formula; space group; case; method; remark; result
PtAl5; I4/mcm, No. 140; Ir_{Pt}, site fraction 1/4; r2SCAN; doubtful; density of states within about 0.4 eV of the Fermi level 0.252 states/eV per atom
GaSn15Si12Ge20; P1, No. 1; -; AM05; -; density of states within about 0.4 eV of the Fermi level 0.110 states/eV per atom
ZrNbV4; F-43m, No. 216; -; LDA; -; density of states within about 0.4 eV of the Fermi level 1.564 states/eV per atom
In7AsSb6; R3m; neutral In vacancy (site 7 of 7), 42-atom cell; HISS; -; density of states within about 0.4 eV of the Fermi level 0.186 states/eV per atom
Nb2IrRh; P4/mmm, No. 123; neutral H_{i}, 32-atom simulation cell; mTASK; -; density of states within about 0.4 eV of the Fermi level 0.694 states/eV per atom
NbMo7; R-3m; -; HISS; -; density of states within about 0.4 eV of the Fermi level 0.374 states/eV per atom
Ti2NiB2; P4/mbm, No. 127; Fe_{Ni}, site fraction 1/8; HSE06; -; density of states within about 0.4 eV of the Fermi level 0.340 states/eV per atom
Mo5Ge3C; P63/mcm, No. 193; neutral V_{Ge}, 36-atom simulation cell; TM; -; density of states within about 0.4 eV of the Fermi level 0.784 states/eV per atom
La2Ir4GeAs3; P-4m2, No. 115; neutral Ge_{As} (5-fold site), 30-atom simulation cell; PBEsol; -; density of states within about 0.4 eV of the Fermi level 0.510 states/eV per atom
BaZnGa2Al; I-4m2, No. 119; neutral Al_{Zn}, 25-atom simulation cell; HSE06; -; density of states within about 0.4 eV of the Fermi level 0.247 states/eV per atom
Hf2Zr3MoN6; P31m, No. 157; neutral Mo_{Hf}, 36-atom simulation cell; LAK; -; density of states within about 0.4 eV of the Fermi level 0.358 states/eV per atom
LaYIn6; P4/mmm; Al substituting for In (next to 8 In, 2 La and 2 Y), 1 in 24; r2SCAN; -; density of states within about 0.4 eV of the Fermi level 0.431 states/eV per atom
Y2Rh3Cu; R-3m, No. 166; neutral V_{Y}, 24-atom simulation cell; PBEsol; doubtful: the average over energy may be far from the value at the Fermi level itself, and can even change the other way; density of states within about 0.4 eV of the Fermi level 0.779 states/eV per atom
Zr2Nb5C3; R-3m, No. 166; -; SG4; -; density of states within about 0.4 eV of the Fermi level 0.793 states/eV per atom
Rb2NaHgF6; I4/m; -; r2SCAN; -; density of states within about 0.4 eV of the Fermi level 0.492 states/eV per atom
IrAl3; P63/mmc, No. 194; -; r²SCAN+SOC; -; density of states within about 0.4 eV of the Fermi level 0.194 states/eV per atom
Zr2CoGe2; C2/m, No. 12; Hf_{Zr} (15-fold site), 25% Hf-doped; PBEsol; -; density of states within about 0.4 eV of the Fermi level 0.653 states/eV per atom
Hf4C2SbAs; P-6m2, No. 187; -; HSE06; -; density of states within about 0.4 eV of the Fermi level 0.366 states/eV per atom
Zr2Si; I4/mcm, No. 140; Zn_{Zr}, site fraction 1/16; optB86b-vdW; -; density of states within about 0.4 eV of the Fermi level 0.667 states/eV per atom
ScNi3PtAu; R3m; -; LDA; -; density of states within about 0.4 eV of the Fermi level 0.999 states/eV per atom
Zr6CoGa2; P-62m, No. 189; -; HSE06; -; density of states within about 0.4 eV of the Fermi level 0.831 states/eV per atom
MnNiSTe; R3m, No. 160; -; LDA; -; "density of states within about 0.4 eV of the Fermi level 0.597 states/eV per atom; spin polarisation near the Fermi level 29.67 %; largest spin moment on one atom 3.469 μB"
Mn3Ir3Co3PbSi2; Imm2; -; PBEsol; -; "density of states within about 0.4 eV of the Fermi level 0.722 states/eV per atom; spin polarisation near the Fermi level 31.26 %; shear modulus (Hill average) 73.20 GPa; Young's modulus (Hill average) 197.5 GPa; largest spin moment on one atom 3.181 μB; Poisson's ratio (Hill average) 0.349"
La2MnIr3P4; P-4m2, No. 115; -; r²SCAN+rVV10; -; density of states within about 0.4 eV of the Fermi level 0.477 states/eV per atom